FeNiSn in F-43m
functional: r2SCAN meta-GGA
mass per unit volume: 7.83 g cm⁻³
formation energy with respect to competing phases: 150 meV per atom
cohesive energy (E_coh): 4.18 eV atom⁻¹
total DOS at the Fermi energy: 0.45 per eV per atom